Calculations on the etch step CH3Cl(g) → CH3 (on 1 Si) + Cl (on 1 Si) (CH3Cl breaking its C-Cl bond) on clean Si(100)-p(2×2) with buckled dimers (simulation cell with a 1.18 nm² cross-section parallel to the surface) with transition-state theory on HSE06-D3(BJ)//r2SCAN+rVV10 (remark: not checked against measurements) yield a log10 of the rate of crossing the barrier in s⁻¹ (from the gas at 1 Torr, per free site, 600 °C) of 4.6, a log10 of the rate constant of crossing the barrier in s⁻¹ (from the adsorbed state, 25 °C) of 8.9, a log10 of the rate constant of crossing the barrier in s⁻¹ (from the adsorbed state, 250 °C) of 10.5 and a log10 of the rate constant of crossing the barrier in s⁻¹ (from the adsorbed state, 600 °C) of 11.4.

With PBEsol ΔSCF on r2SCAN+rVV10 geometries, we obtain for a C atom (in C2H6In; bonded to 3 H and In; one of 2 alike) of reacted InMe3 (split into C2H6In (on O) and CH3 (on Si)) on dehydrated a-SiO2 (strained, exposed Si sites, 1.4 free OH nm⁻²) (surface coverage 0.69 nm⁻²) (remark: not checked against measurements; one small patch, and a learned potential made the glass; the surface is metastable, as it has a lower form; other products may be lower) a core-level C 1s binding-energy shift (relative to C bonded to 3 H and In in gaseous InMe3) of 0.29 eV.

With PBEsol ΔSCF on r2SCAN+rVV10 geometries, we obtain for a B atom (bonded to 3 F, and to O of the surface) of intact adsorbed BF3 on surface-hydroxylated m-HfO2(-111) (2.3 OH_t and 2.3 OH_br per nm²) (surface coverage 0.76 nm⁻²) (remark: not checked against measurements) a core-level B 1s binding-energy shift (relative to B bonded to 3 F in gaseous BF3) of -3.35 eV.

Calculations on an O atom (bonded to 2 In and 2 Ga; to 1 In and 2 Ga without the defect; 3.23 Å from the defect) at an O vacancy (charge 0; the missing O was bonded to 1 In, 1 Ga and 2 Zn; nearest metals In at 1.7 Å, Ga at 1.7 Å, Zn at 2.4 Å, Zn at 2.8 Å and In at 3.6 Å) in non-crystalline InGaZnO4 with r2SCAN (remark: such values missed their lab check; a learned potential made the glass) yield a quadrupole coupling C_Q of ¹⁷O of 3.91 MHz and a field-gradient asymmetry η of 0.49.

With r2SCAN+rVV10, we obtain for InCl3 adsorbed on Ru(0001), with a quarter layer of O in hcp hollows (2×2) (coverage 0.99 per nm², intact) (remark: partly dissociated, with a bond stretched by over 18%; at best metastable, as a reacted form is lower in r2SCAN+rVV10) a shortest bond from adsorbate In to surface Ru of 2.69 Å, a shortest bond from adsorbate Cl to surface Ru of 2.39 Å and a largest change in In-Cl bond length on adsorption of 0.501 Å.

Calculations on Au on Si's site in beta-Si3N4 [P63/m] (net spin 2 μB at charge +1 and 1 μB at charge 0) with HISS (remark: the spin is unsure; such values missed their lab check) yield a relaxation energy (charge +1, from the geometry of charge 0) of 0.62 eV, a Huang Rhys factor (charge +1, from the geometry of charge 0) of 8.3, an effective phonon energy (charge +1, along the +1/0 configuration coordinate) of 62 meV, a relaxation energy (charge 0, from the geometry of charge +1) of 0.71 eV, a Huang Rhys factor (charge 0, from the geometry of charge +1) of 8.7 and an effective phonon energy (charge 0, along the +1/0 configuration coordinate) of 70 meV.

Calculations on the reaction F(g) → F(surface) on F/Mo(100) with 10.1 F atoms nm⁻² adsorbed on the originally clean surface (simulation cell with a 0.79 nm² cross-section parallel to the surface) with RPBE//r2SCAN+rVV10 (remark: r2SCAN+rVV10 missed its lab check; r2SCAN+rVV10's magnetism here may be an artefact) yield a mean reaction energy (from zero up to this coverage) of -4.92 eV.

Calculations on Ti_ad on free-standing ML 2H-WSe2 with rev-vdW-DF2 (remark: such values missed their lab check) yield a transition level above valence band (+2/+1) of -0.33 eV, a transition level below conduction band (+2/+1) of 1.92 eV and a transition level relative to the vacuum level (+2/+1) of -5.64 eV.

With scalar-relativistic r2SCAN, we obtain for an isolated neutral Li–Ca atom pair (lowest state found, a positive value means Ca is the positive end of the dipole) a dipole moment (0.3 Å apart) of 0.76 D, a dipole moment (0.35 Å apart) of 0.69 D, a dipole moment (0.4 Å apart) of 0.70 D, a dipole moment (0.45 Å apart) of 0.78 D, a dipole moment (0.5 Å apart) of 0.86 D and a dipole moment (0.6 Å apart) of 0.97 D.

Calculations on the gas-phase dissociative ionization e⁻ + HfCl2(NEt2) → HfCl2⁺ + NEt2 + 2 e⁻ with PBE0-D3(BJ)//ωB97X-D3(BJ) (remark: not checked against measurements) yield a thermochemical threshold energy at 0 K of 11.48 eV.